[PBE0-D3(BJ)] gaseous AsCl2(OEt): dipole moment = 1.61 D, HOMO energy = -8.46 eV, theoretical HOMO-LUMO gap = 7.07 eV, zero-point energy = 192.7 kJ/mol, standard entropy at 298 K = 390 J/(mol K), harmonic wavenumber of the strongest infrared band = 1078 cm-1
[PBE0-D3(BJ)] gaseous PH2(SMe): dipole moment = 2.06 D, HOMO energy = -6.97 eV, theoretical HOMO-LUMO gap = 6.59 eV, zero-point energy = 148.9 kJ/mol, standard entropy at 298 K = 300 J/(mol K), harmonic wavenumber of the strongest infrared band = 2370 cm-1
[ωB97M-V without VV10//ωB97X-D3(BJ)] gaseous SnH3F, name: fluorotrihydridotin: dipole moment = 2.79 D
[ωB97M-V without VV10//ωB97X-D3(BJ)] gaseous CuF(NH2), name: amidofluorocopper: dipole moment = 5.02 D
[ωB97M-V without VV10//ωB97X-D3(BJ)] gaseous Ge(SH), name: (sulfanyl)germanium: dipole moment = 1.03 D
[scalar-relativistic r2SCAN] an isolated pair of neutral Co and Se atoms, lowest electronic state found, positive if the Se end is positive: dipole moment (0.6 Å apart) = 2.49 D, dipole moment (0.7 Å apart) = 1.14 D, dipole moment (0.8 Å apart) = -0.01 D, dipole moment (0.9 Å apart) = -0.51 D, dipole moment (1 Å apart) = 1.21 D, dipole moment (1.1 Å apart) = 0.35 D
[ωB97M-V without VV10//ωB97X-D3(BJ)] gaseous ZrCl(NH2)3, name: triamidochlorozirconium: dipole moment = 2.80 D
[ωB97M-V without VV10//ωB97X-D3(BJ)] gaseous Ga(allyl)Me2, name: (allyl)dimethylgallium: dipole moment = 0.44 D